crystal & case & functional & remark & binding energy E$_b$ of the nitrogen 1s level with respect to the Fermi energy after calibration to one experimental line [eV] \\
\hline
bare Ru(0001) surface & N atom (in C2H6N; bonded to 2 C, and to 2 Ru of the surface) of the adsorbed product of the step SiMe3* → SiMe2* + Me* (earlier: SiMe3(NMe2) dissociates at its bond to NMe2), adsorbed at a surface density of 0.99 × 10¹⁴ per cm² & RPBE ΔSCF on r2SCAN+rVV10 geometries & its lab check passed, but had no case like this; the product may have lower forms & 398.51 \\